| formula | system | theory | remark | result |
|---|---|---|---|---|
| bimolecular step Ti(N(CH₃)₂)2Cl₂(ad) + AlCl₂(ad) → Ti(N(CH₃)₂)2Cl(ad) + AlCl₃(ad) on the Al-terminated γ-TiAl(110) slab | - | optB88-vdW//rev-vdW-DF2 | this method puts whole depositions too far uphill | reaction energy (each species adsorbed separately) 0.08 eV |
| bare Ru(0001) | reaction Ru(EtCp)(NC4H4) → Ru(EtCp)* + NC4H4* (Ru(EtCp)(NC4H4) = (ethylcyclopentadienyl)(pyrrolyl)ruthenium) at a full inhibitor layer of (dimethylamino)trimethylsilane (bound by SiMe3(NMe2) → SiC5H14N* + ½ H2; 1.9 per nm²), less one molecule per cell,, 1.57 nm² cell | r2SCAN+rVV10 | not checked against measurements | reaction energy (from the separated reactants to the adsorbed products) -2.34 eV |
| the reaction H2* → 2 H* on Si-terminated TiSi(210) (axes b < c < a) | - | RPBE//rev-vdW-DF2 | not checked against measurements | reaction energy (each species adsorbed separately) 0.01 eV |
| the reaction Al(CH3)F2* → AlF2* + CH3* on Al/Ni-terminated NiAl(110) | - | RPBE//rev-vdW-DF2 | this method puts whole depositions too far uphill | reaction energy (each species adsorbed separately) 0.78 eV |
| Cu₂O(100) with 5.6 bridging OH/nm² (model of native copper oxide) | reaction OH* + aniline → NHPh* + H2O, 1.43 nm² cell | optB88-vdW//r2SCAN+rVV10 | not checked against measurements | reaction energy (from the separated reactants to the adsorbed products) -0.85 eV; reaction energy (from the separated reactants to the separated products) -0.32 eV; desorption energy of the gaseous product 0.53 eV |
| the reaction (Cp)* → cyclo[CCHCHCHCH]* + H* on Mo(111) | - | r2SCAN+rVV10//rev-vdW-DF2 | not checked against measurements | reaction energy (each species adsorbed separately) -0.14 eV |
| the reaction Si2H6* + Br* → SiH3SiH2* + HBr* on Si-terminated hexagonal MoSi2(10-11) | - | optB88-vdW//rev-vdW-DF2 | not checked against measurements; the surface itself rearranges; a bond is so stretched that an adsorbate may be little more than its pieces | reaction energy (each species adsorbed separately) 0.69 eV |
| otherwise H-terminated Si(001)-(2×1) | reaction SiH2CH3* → SiH* + CH4(g) (elimination from an adsorbed fragment; the group's CH3 leaves with one of its own H atoms) at the two atoms of one dimer (Ge-SiH2CH3 and Ge-H), 2.36 nm² cell | HSE06-D3(BJ)//r2SCAN+rVV10 | not checked against measurements | reaction energy (to the separated products) 1.73 eV; reaction energy (to the adsorbed products, before desorption) 1.58 eV; desorption energy of the gaseous product 0.15 eV |
| reaction TaI* → Ta* + I* on N-terminated ε-TaN(10-11) | - | RPBE//rev-vdW-DF2 | this method puts whole depositions too far uphill | reaction energy (each species adsorbed separately) 0.58 eV |
| reaction SiOCH3* → CH3O* + Si* on Si-terminated HfSi(210) (axes b < c < a) | - | r2SCAN+rVV10//rev-vdW-DF2 | not checked against measurements | reaction energy (each species adsorbed separately) -0.29 eV |
| H-terminated Si₀.₇₅Ge₀.₂₅(001)-(2×1), pseudomorphically strained to Si (−1.0%) | reaction H* + H* → H2(g) (recombinative desorption) at neighbouring atoms of two dimers in one row (Si-H and Ge-H), 2.36 nm² cell | r2SCAN+rVV10 | not checked against measurements; one random arrangement of the alloy | reaction energy (to the separated products) 2.05 eV; reaction energy (to the adsorbed products, before desorption) 2.00 eV; desorption energy of the gaseous product 0.05 eV |
| W–Br bond cleavage in adsorbed WBr on W(110), leaving W* and Br* | - | r2SCAN+rVV10//rev-vdW-DF2 | this method puts whole depositions too far uphill | reaction energy (each species adsorbed separately) -0.20 eV |